Task: estimate the r2SCAN+rVV10 result for S substituting for Br (S_Br) (next to 3 Mn) in rhombohedral MnFeBr₄ [R3̄m] (substitution level 1/16).
Answer: net spin moment of the cell 35.39 μB and largest spin moment on one atom 4.580 μB

Task: estimate the r2SCAN result for Mn substituting for Mo (Mn_Mo) in Cr3Si-type Mo₃Sn (substitution level 1/24) (remark: doubtful).
Answer: net spin moment of the cell 2.814 μB

Q: What does WC give for a neutral Mg vacancy (V_Mg) (site 3 of 3) in rhombohedral Mg₃InAlO₆ [R3m] (supercell size: 33 atoms)?
A: The net spin moment of the cell is 2 μB and the largest spin moment on one atom is 0.458 μB.

Q: What does r2SCAN give for Fe substituting for Ir (Fe_Ir) in orthorhombic Nb₂Ir₂GaBi [Fdd2] (substitution level 1/8)?
A: The net spin moment of the cell is 1 μB and the largest spin moment on one atom is 1.574 μB.

Task: estimate the PBEsol result for Cd substituting for Mn (Cd_Mn) in cubic TiMnRhSn [F4̄3m] (substitution level 1/8) (remark: doubtful).
Answer: net spin moment of the cell 0.251 μB and largest spin moment on one atom 0.061 μB

Task: estimate the PBEsol result for Sn substituting for In (Sn_In) (site 3 of 5) in monoclinic ordered InP₀.₄Sb₀.₆ [Cm] (substitution level 1/15) (remark: doubtful).
Answer: net spin moment of the cell 0.107 μB and largest spin moment on one atom 0.016 μB

Task: estimate the r2SCAN+D4 result for P substituting for O (P_O) (next to 6 Sr) in cubic ordered Ba₀.₂₅Sr₀.₇₅O [Pm3̄m] (substitution level 1/16).
Answer: net spin moment of the cell 1 μB

Q: What does PBEsol give for Mo substituting for Ta (Mo_Ta) (site 1 of 2) in orthorhombic Ta₂NbVO₁₀ [Amm2] (substitution level 1/4) (remark: doubtful: the moment doesn't fit the electron count, so bands are partly filled on this k-mesh)?
A: The net spin moment of the cell is 0.611 μB and the largest spin moment on one atom is 0.127 μB.

Task: estimate the r2SCAN+rVV10 result for neutral vanadium on the Mn site in cubic VWMoMn [F4̄3m] (supercell size: 32 atoms) (remark: doubtful: the moment doesn't fit the electron count, so bands are partly filled on this k-mesh).
Answer: net spin moment of the cell 2.658 μB and largest spin moment on one atom 1.776 μB

Q: What does PBEsol+SOC give for Ag substituting for Zn (Ag_Zn) in LiNbO3-type zinc metatitanate (with 25% silver)?
A: The net spin moment of the cell is 0.993 μB, the largest spin moment on one atom is 0.377 μB and the largest orbital moment on one atom, in size is 0.110 μB.

Task: estimate the MVS result for La substituting for Ca (La_Ca) in monoclinic ordered Sr₀.₅Ca₀.₅O₂ [C2] (substitution level 1/9).
Answer: net spin moment of the cell 1 μB and largest spin moment on one atom 0.473 μB

Task: estimate the PBEsol result for C substituting for O (C_O) (next to 2 Sn) in lanthanum stannate pyrochlore (substitution level 1/28).
Answer: net spin moment of the cell 2 μB

Q: What does LDA give for P substituting for S (site 2 of 2) in Ga3Se2S [P3m1] (1 in 6) (remark: doubtful)?
A: The net spin moment of the cell is 0.122 μB and the largest spin moment on one atom is 0.045 μB.

Q: What does TASK give for I substituting for Te (I_Te) in tetragonal FrRb₃Te₂ [P4̄m2] (substitution level 1/8) (remark: doubtful)?
A: The net spin moment of the cell is 0.996 μB.

Task: estimate the r2SCAN result for Hg substituting for Al (Hg_Al) in sodalite-type tetracalcium trialuminate (substitution level 1/12).
Answer: net spin moment of the cell 1 μB and largest spin moment on one atom 0.149 μB

Task: estimate the OFR2 result for vanadium substituting for Al in hexagonal silver aluminate (AgAlO₂) [P6₃/mmc] (substitution level 1/8).
Answer: net spin moment of the cell 1.991 μB and largest spin moment on one atom 1.734 μB